DFT results

- AlH(N(CH₃)₃)* → Al(N(CH₃)₃)* + H* on Mo(110): r2SCAN+rVV10//rev-vdW-DF2 (remark: this method puts whole depositions too far uphill) reaction energy at infinite separation of the adsorbed species -0.23 eV